{"compound": "In2TaNbO8", "space_group": "P2", "method": "LDA", "volume [Å³/atom]": 11.8}